Computed values

Calculations on Nb7Mo2C8 (C2/m) with r2SCAN meta-GGA yield a volume per atom of 11.7 Å³/atom. Calculations on NdRuGe (P4/nmm) with r2SCAN meta-GGA yield a volume per atom of 21.2 Å³/atom.